First-principles data

BeCdSi2P4 [I-4] | PBEsol | θ_D from elastic constants: 491.5 K
tetragonal CdGa2SiAs4 [I-42m, no. 121] | PBEsol | θ_D from elastic constants: 313.1 K